Calculated properties

We ran rev-vdW-DF2//r2SCAN+rVV10 on CoCp2 adsorbed on α-cristobalite SiO2(101) with 2.4 OSiMe3 and 2.4 OH per nm² (0.61 intact molecules per nm²) (remark: not checked against measurements; distant slab atoms move, so it may depend on the cell's size; one of several forms of this termination) and found that its E_slab+ads − E_slab − E_ads,free is -0.40 eV.
We ran RPBE-D3//r2SCAN+rVV10 on HCOOH adsorbate on Si(111) with a complete Si–H termination layer (0.87 intact molecules per nm²) (remark: not checked against measurements) and found that its E_slab+ads − E_slab − E_ads,free is -0.17 eV.